DFT (PBEsol) run on Na3VO3S (R3c), N substituting for S, 1 in 4 finished: cell spin magnetic moment = 1.001 Bohr magnetons
vdW-DF2 run on ordered In0.5Al1.5BP3 (No. 156), Al-site Si (site 1 of 3), 1/9 substitution (remark: doubtful) finished: cell spin magnetic moment = 0.241 Bohr magnetons, largest local magnetic moment (spin contribution) = 0.019 Bohr magnetons
DFT (PBEsol) run on ordered Sr0.75Ca0.25F2 (No. 139), Ca-site Ag, 1/4 substitution finished: cell spin magnetic moment = 1 Bohr magnetons, largest local magnetic moment (spin contribution) = 0.551 Bohr magnetons
DFT (PBEsol) run on Co2AgCu2 (No. 166), Ag-site Mg, 1/7 substitution (remark: doubtful) finished: cell spin magnetic moment = 22.28 Bohr magnetons
HSE06+D3(BJ) run on ordered Hf0.8Zr0.2SSe (No. 156), Se-site P (site 4 of 5), 1/15 substitution (remark: doubtful) finished: cell spin magnetic moment = 0.000 Bohr magnetons, largest local magnetic moment (spin contribution) = 0.000 Bohr magnetons
PBEsol+SOC run on Li2InAlSe4 (I-42m), Ti substituting for In, 1 in 4 finished: cell spin magnetic moment = 1.001 Bohr magnetons, largest local magnetic moment (spin contribution) = 0.823 Bohr magnetons, max. abs. orbital moment on a single atom = 0.007 Bohr magnetons
hybrid DFT (HSE06) run on LaCu2O4 (No. 88), Cu-site Cd, 1/8 substitution finished: cell spin magnetic moment = 3 Bohr magnetons
DFT (PBEsol) run on La2PoH4 (R-3m), neutral H vacancy (6-fold site), 49-atom cell finished: cell spin magnetic moment = 1 Bohr magnetons, largest local magnetic moment (spin contribution) = 0.049 Bohr magnetons
DFT (r2SCAN) run on ordered Ga0.5Al0.5N (No. 8), neutral missing N atom (site 3 of 6), supercell size: 36 atoms (remark: doubtful: two programs disagree under PBEsol) finished: cell spin magnetic moment = 0.999 Bohr magnetons
PBEsol+D3 run on Mg3HgZn2Te6 (P3m1), neutral Zn vacancy (site 2 of 2), 36-atom cell (remark: doubtful: the moment doesn't fit the electron count, so bands are partly filled on this k-mesh) finished: cell spin magnetic moment = 1.247 Bohr magnetons, largest local magnetic moment (spin contribution) = 0.140 Bohr magnetons
TM run on wolframite-type NiMoO4, Ni-site Hf, 1/4 substitution (remark: not the ground state) finished: cell spin magnetic moment = 4 Bohr magnetons, largest local magnetic moment (spin contribution) = 1.456 Bohr magnetons
DFT (r2SCAN) run on LaY3O6 (No. 146), neutral missing La atom, supercell size: 70 atoms finished: cell spin magnetic moment = 3 Bohr magnetons, largest local magnetic moment (spin contribution) = 0.599 Bohr magnetons
DFT (r2SCAN) run on MgZn3W4O16 (P2), neutral Zn-on-W antisite (site 1 of 3), 24-atom cell finished: cell spin magnetic moment = 4 Bohr magnetons, largest local magnetic moment (spin contribution) = 0.931 Bohr magnetons
DFT (LDA) run on AlSb, Al-site Hf, 1/27 substitution (remark: doubtful) finished: cell spin magnetic moment = 0.004 Bohr magnetons, largest local magnetic moment (spin contribution) = 0.002 Bohr magnetons
r²SCAN+D4 run on Na3LuCl6 (No. 146), neutral missing Na atom (site 2 of 3), supercell size: 30 atoms finished: cell spin magnetic moment = 0.997 Bohr magnetons, largest local magnetic moment (spin contribution) = 0.161 Bohr magnetons
DFT (PBEsol) run on Ca3SnF2 (Cmcm), neutral Sn vacancy, 24-atom cell (remark: doubtful: the moment doesn't fit the electron count, so bands are partly filled on this k-mesh) finished: cell spin magnetic moment = 1.851 Bohr magnetons, largest local magnetic moment (spin contribution) = 0.039 Bohr magnetons
DFT (PBEsol) run on In5GaP4Sb2 (No. 156), neutral missing In atom (site 3 of 5), supercell size: 36 atoms (remark: doubtful) finished: cell spin magnetic moment = 0.388 Bohr magnetons, largest local magnetic moment (spin contribution) = 0.037 Bohr magnetons
r²SCAN+D3(BJ) run on HgZn7S4Te4 (P3m1), P substituting for Te (site 4 of 4), 1 in 12 (remark: doubtful) finished: cell spin magnetic moment = 0.092 Bohr magnetons, largest local magnetic moment (spin contribution) = 0.025 Bohr magnetons
DFT (PBEsol) run on RbK2Mn2F7 (No. 139), Mn-site Fe, 1/4 substitution (remark: not the ground state) finished: cell spin magnetic moment = 19 Bohr magnetons, largest local magnetic moment (spin contribution) = 4.308 Bohr magnetons
DFT (PBEsol) run on HfGeO4 (No. 15), Hf-site Ag, 1/4 substitution (remark: doubtful: it relaxed to a cell whose proportions differ from the given one's by over 8%) finished: cell spin magnetic moment = 1 Bohr magnetons, largest local magnetic moment (spin contribution) = 0.296 Bohr magnetons
DFT (PBEsol) run on B4P3Sb (No. 38), neutral Sb self-interstitial, supercell size: 64 atoms (remark: doubtful: the moment doesn't fit the electron count, so bands are partly filled on this k-mesh) finished: cell spin magnetic moment = 0.725 Bohr magnetons, largest local magnetic moment (spin contribution) = 0.098 Bohr magnetons
BEEF-vdW run on HfZrPtS6 (P3m1), neutral S vacancy (site 6 of 6), 36-atom cell (remark: doubtful: the moment doesn't fit the electron count, so bands are partly filled on this k-mesh) finished: cell spin magnetic moment = 1.867 Bohr magnetons, largest local magnetic moment (spin contribution) = 0.274 Bohr magnetons
DFT (PBEsol) run on CaGa4O7 (No. 15), Ga-site Mo (site 2 of 2), 1/16 substitution (remark: doubtful: the moment doesn't fit the electron count, so bands are partly filled on this k-mesh) finished: cell spin magnetic moment = 1.963 Bohr magnetons, largest local magnetic moment (spin contribution) = 0.959 Bohr magnetons
r²SCAN+D3(BJ) run on ordered W0.5Mo0.5S0.5Se1.5 (No. 25), S-site Cl, 1/8 substitution finished: cell spin magnetic moment = 1 Bohr magnetons, largest local magnetic moment (spin contribution) = 0.445 Bohr magnetons
TASK run on SrBeAsH (No. 156), neutral H self-interstitial, supercell size: 36 atoms finished: cell spin magnetic moment = 1 Bohr magnetons, largest local magnetic moment (spin contribution) = 0.096 Bohr magnetons
DFT (LDA) run on KMgCl3 (P4/mbm), neutral Cl vacancy (4-fold site), 40-atom cell (remark: doubtful: a missing or small moment may come from starting with too little spin, or none) finished: cell spin magnetic moment = 0.000 Bohr magnetons, largest local magnetic moment (spin contribution) = 0.000 Bohr magnetons
DFT (LDA) run on AA-stacked graphite (C), substitutional N impurity, 1/36 substitution (remark: doubtful) finished: cell spin magnetic moment = 0.323 Bohr magnetons, largest local magnetic moment (spin contribution) = 0.021 Bohr magnetons
r²SCAN+D4 run on SrHgAs2O7 (No. 2), O-site N (site 4 of 7), 1/28 substitution finished: cell spin magnetic moment = 1 Bohr magnetons, largest local magnetic moment (spin contribution) = 0.631 Bohr magnetons
DFT (r2SCAN) run on cubic BaZrO3 (Pm-3m), Si substituting for O, 8.33% Si finished: cell spin magnetic moment = 2 Bohr magnetons
DD-r²SCANH run on 2H-WS2, W-site Zr, 1/8 substitution (remark: doubtful: the moment doesn't fit the electron count, so bands are partly filled on this k-mesh) finished: cell spin magnetic moment = 1.5 Bohr magnetons, largest local magnetic moment (spin contribution) = 0.257 Bohr magnetons
LDA+U run on ZrS3 (No. 11), S-site Fe (site 1 of 3), x_Fe = 8.33% finished: cell spin magnetic moment = 2 Bohr magnetons, largest local magnetic moment (spin contribution) = 2.817 Bohr magnetons
DFT (PBEsol) run on SrScCuSeTe2 (Cmcm), neutral Cu-on-Se antisite, 36-atom cell (remark: doubtful) finished: cell spin magnetic moment = 0.233 Bohr magnetons, largest local magnetic moment (spin contribution) = 0.022 Bohr magnetons